Computed values

Within r2SCAN, GeSi (space group P63mc) (temperature: 300, doping: 20) is found to have an electron m*$_{cond}$ at n = 10²⁰ cm⁻³ and 300 K of 0.30 m_e, an n-type N$_{v}$*K* at 300 K and a carrier density of 10²⁰ cm⁻³ of 12.6, an n-type PF_max (best axis, 300 K, τ = 10 fs) of 36.0 μW/(cm K²), a transport effective mass of holes for p = 10²⁰ cm⁻³ at 300 K of 0.46 m_e, a complexity factor N$_{v}$*K* at a hole doping level of 10²⁰ cm⁻³ and T = 300 K of 1.6 and a maximum p-type power factor along the best axis at 300 K (τ = 10 fs) of 4.7 μW/(cm K²).

Sb$_{2}$SeCl (space group #166) (temperature: 300, doping: 20) was studied in r2SCAN, where its electron m*$_{cond}$ at n = 10²⁰ cm⁻³ and 300 K equals 0.29 m_e, its n-type N$_{v}$*K* at 300 K and a carrier density of 10²⁰ cm⁻³ equals 1.9, its transport effective mass of holes for p = 10²⁰ cm⁻³ at 300 K equals 0.58 m_e, its complexity factor N$_{v}$*K* at a hole doping level of 10²⁰ cm⁻³ and T = 300 K equals 1.0 and its two-signed thermoelectric power at T = 300 K equals -22 uV/K.

CaMgPb (space group P4/nmm) (temperature: 300, doping: 20) was studied in PBE, where its electron m*$_{cond}$ at n = 10²⁰ cm⁻³ and 300 K equals 0.63 m_e, its n-type N$_{v}$*K* at 300 K and a carrier density of 10²⁰ cm⁻³ equals 2.7, its transport effective mass of holes for p = 10²⁰ cm⁻³ at 300 K equals 0.54 m_e, its complexity factor N$_{v}$*K* at a hole doping level of 10²⁰ cm⁻³ and T = 300 K equals 1.7 and its two-signed thermoelectric power at T = 300 K equals 4 uV/K.

Within r2SCAN, Bi$_{2}$Cd$_{2}$LiK (space group #164) (temperature: 300, doping: 20) is found to have an electron m*$_{cond}$ at n = 10²⁰ cm⁻³ and 300 K of 0.19 m_e, an n-type N$_{v}$*K* at 300 K and a carrier density of 10²⁰ cm⁻³ of 1.9, a transport effective mass of holes for p = 10²⁰ cm⁻³ at 300 K of 0.35 m_e, a complexity factor N$_{v}$*K* at a hole doping level of 10²⁰ cm⁻³ and T = 300 K of 9.1 and a maximum p-type power factor along the best axis at 300 K (τ = 10 fs) of 26.9 μW/(cm K²).

Ge5Te4Se (space group R3m) (temperature: 300, doping: 20) was studied in r2SCAN, where its electron m*$_{cond}$ at n = 10²⁰ cm⁻³ and 300 K equals 0.22 m_e, its n-type N$_{v}$*K* at 300 K and a carrier density of 10²⁰ cm⁻³ equals 5.6, its n-type PF_max (best axis, 300 K, τ = 10 fs) equals 16.3 μW/(cm K²), its transport effective mass of holes for p = 10²⁰ cm⁻³ at 300 K equals 0.46 m_e, its complexity factor N$_{v}$*K* at a hole doping level of 10²⁰ cm⁻³ and T = 300 K equals 1.8 and its maximum p-type power factor along the best axis at 300 K (τ = 10 fs) equals 8.7 μW/(cm K²).

Within PBEsol with spin-orbit coupling, trigonal ordered Rb0.5Li0.5CdBi (space group P-3m1, #164) (temperature: 300, doping: 20) is found to have an electron m*$_{cond}$ at n = 10²⁰ cm⁻³ and 300 K of 0.22 m_e, a peak thermoelectric power factor (PF) for electrons at 300 K with a constant relaxation time of 10 fs of 6.2 μW/(cm K²), an n-type PF_max (best axis, 300 K, τ = 10 fs) of 9.0 μW/(cm K²), a transport effective mass of holes for p = 10²⁰ cm⁻³ at 300 K of 0.38 m_e, a power factor S²σ at optimal hole doping at 300 K for a relaxation time of 10 fs of 18.9 μW/(cm K²) and a maximum p-type power factor along the best axis at 300 K (τ = 10 fs) of 25.2 μW/(cm K²).

Within r2SCAN with spin-orbit coupling, BeNb$_{2}$BP (space group #187) (temperature: 300, doping: 20) is found to have an electron m*$_{cond}$ at n = 10²⁰ cm⁻³ and 300 K of 0.69 m_e and a transport effective mass of holes for p = 10²⁰ cm⁻³ at 300 K of 0.35 m_e.

tetragonal InTlSe$_{2}$ (temperature: 300, doping: 20) was studied in r2SCAN, where its electron m*$_{cond}$ at n = 10²⁰ cm⁻³ and 300 K equals 0.47 m_e, its n-type N$_{v}$*K* at 300 K and a carrier density of 10²⁰ cm⁻³ equals 1.2, its n-type PF_max (best axis, 300 K, τ = 10 fs) equals 4.6 μW/(cm K²), its transport effective mass of holes for p = 10²⁰ cm⁻³ at 300 K equals 0.54 m_e, its complexity factor N$_{v}$*K* at a hole doping level of 10²⁰ cm⁻³ and T = 300 K equals 1.1 and its maximum p-type power factor along the best axis at 300 K (τ = 10 fs) equals 4.8 μW/(cm K²).